DFT results

r²SCAN run on low-density amorphous structure of InGaZnO4 at 4.75 grams per cubic centimetre, O atom (bonded to 2 In and 1 Ga; 3.20 Å from the defect) at an O vacancy (charge 0; the missing O was bonded to 1 In and 2 Ga; nearest metals In at 1.6 Å, Ga at 1.6 Å, Ga at 2.5 Å, Ga at 3.3 Å and Ga at 3.6 Å) (remark: such values missed their lab check; a learned potential made the glass; includes a lasting rearrangement of the glass) finished: nuclear quadrupole coupling constant C_Q of ¹⁷O = 5.41 MHz, EFG tensor asymmetry = 0.28
LAK on r2SCAN geometries run on amorphous oxide with a metal composition of In:Ga:Zn = 2:1:2, O atom (bonded to 2 In and 1 Zn; 3.25 Å from the defect) at an O vacancy holding one H (charge +1; as H on metal; the missing O was bonded to 3 In and 1 Zn; nearest metals Zn at 1.8 Å, In at 2.2 Å, In at 2.4 Å, In at 2.6 Å and In at 3.2 Å) (remark: such values missed their lab check; a learned potential made the glass) finished: nuclear quadrupole coupling constant C_Q of ¹⁷O = 3.27 MHz
HSE06 on r2SCAN geometries run on non-crystalline In-Zn oxide of metal composition In:Zn = 1:3, O atom (bonded to 1 In and 3 Zn; 2.92 Å from the defect) at an O vacancy holding two H (charge 0; as two H on metals; the missing O was bonded to 3 In and 1 Zn; nearest metals In at 2.1 Å, Zn at 2.1 Å, In at 2.2 Å, In at 2.6 Å and Zn at 2.9 Å) (remark: such values missed their lab check; a learned potential made the glass) finished: nuclear quadrupole coupling constant C_Q of ¹⁷O = 2.58 MHz
HSE06 on r2SCAN geometries run on amorphous form of Ga2O3, O atom (bonded to 3 Ga at 1.78 to 1.94 Å), defect-free, melt-quenched sample 3 (remark: such values missed their lab check; a learned potential made the glass) finished: nuclear quadrupole coupling constant C_Q of ¹⁷O = 6.30 MHz
r²SCAN run on amorphous In-Ga oxide (In:Ga = 1:1), O atom (bonded to 4 In; 3.95 Å from the defect) at an O vacancy (charge 0; the missing O was bonded to 2 In and 1 Ga; nearest metals In at 1.6 Å, In at 1.8 Å, Ga at 2.2 Å, Ga at 3.6 Å and Ga at 3.7 Å) (remark: such values missed their lab check; a learned potential made the glass) finished: nuclear quadrupole coupling constant C_Q of ¹⁷O = 3.16 MHz, EFG tensor asymmetry = 0.78
LAK on r2SCAN geometries run on amorphous oxide with a metal composition of In:Ga:Zn = 2:1:1, O atom (bonded to 2 In, 1 Ga and 1 Zn; 3.89 Å from the defect) at an O vacancy holding two H (charge +2; as one H on metal and a hydroxyl; the missing O was bonded to 1 In, 1 Ga and 2 Zn; nearest metals In at 1.8 Å, Zn at 2.0 Å, Zn at 2.2 Å, Ga at 2.4 Å and Zn at 3.6 Å) (remark: such values missed their lab check; a learned potential made the glass) finished: nuclear quadrupole coupling constant C_Q of ¹⁷O = 0.60 MHz
LAK on r2SCAN geometries run on non-crystalline Ga-Zn oxide of metal composition Ga:Zn = 2:1, O atom (bonded to 3 Ga; 2.64 Å from the defect) at an O vacancy holding one H (charge +1; as H on metal; the missing O was bonded to 3 Ga; nearest metals Ga at 1.8 Å, Ga at 2.0 Å, Ga at 2.3 Å, Ga at 3.3 Å and Zn at 3.4 Å) (remark: such values missed their lab check; a learned potential made the glass) finished: nuclear quadrupole coupling constant C_Q of ¹⁷O = 5.76 MHz
r2SCAN with semicore states run on amorphous In-Ga-Zn oxide (In:Ga:Zn = 3:1:2), O atom (bonded to 1 In and 3 Ga at 1.95 to 2.26 Å), defect-free, quenched sample 2 (remark: such values missed their lab check; a learned potential made the glass) finished: nuclear quadrupole coupling constant C_Q of ¹⁷O = 1.69 MHz
HSE06 on r2SCAN geometries run on amorphous In-Ga oxide (In:Ga = 1:5), O atom (bonded to 4 Ga; to 3 Ga without the defect; 4.00 Å from the defect) at an O vacancy holding one H (charge -1; as H on metal; the missing O was bonded to 3 Ga; nearest metals Ga at 1.6 Å, In at 1.8 Å, Ga at 2.1 Å, Ga at 3.1 Å and Ga at 3.4 Å) (remark: such values missed their lab check; a learned potential made the glass; metals trap two of the electrons, and in HSE06 such forms are almost never as stable as charge +1; the sign means little, as η is near 1) finished: nuclear quadrupole coupling constant C_Q of ¹⁷O = 1.52 MHz
r²SCAN run on amorphous oxide with a metal composition of In:Ga:Zn = 1:1:2, O atom (bonded to 2 In and 1 Ga; to 2 In, 1 Ga and 1 Zn without the defect; 3.43 Å from the defect) at an O vacancy (charge +2; the missing O was bonded to 2 In and 2 Zn; nearest metals Zn at 2.1 Å, In at 2.1 Å, In at 2.5 Å, Zn at 2.7 Å and Zn at 3.3 Å) (remark: such values missed their lab check; a learned potential made the glass) finished: nuclear quadrupole coupling constant C_Q of ¹⁷O = 2.52 MHz, EFG tensor asymmetry = 0.73
r²SCAN run on amorphous oxide with a metal composition of In:Ga:Zn = 1:3:2, O atom (bonded to 1 In, 1 Ga and 1 Zn; 3.08 Å from the defect) at an O vacancy (charge 0; the missing O was bonded to 2 In, 1 Ga and 1 Zn; nearest metals In at 1.4 Å, Ga at 1.6 Å, In at 2.5 Å, Zn at 2.6 Å and Ga at 3.7 Å) (remark: such values missed their lab check; a learned potential made the glass) finished: nuclear quadrupole coupling constant C_Q of ¹⁷O = 4.39 MHz, EFG tensor asymmetry = 0.73
r²SCAN run on non-crystalline In-Zn oxide of metal composition In:Zn = 1:5, O atom (bonded to 1 In and 3 Zn; 2.55 Å from the defect) at an O vacancy (charge +2; the missing O was bonded to 4 Zn; nearest metals Zn at 2.0 Å, Zn at 2.4 Å, Zn at 2.4 Å, Zn at 2.5 Å and Zn at 3.2 Å) (remark: such values missed their lab check; a learned potential made the glass; includes a lasting rearrangement of the glass) finished: nuclear quadrupole coupling constant C_Q of ¹⁷O = -2.72 MHz, EFG tensor asymmetry = 0.34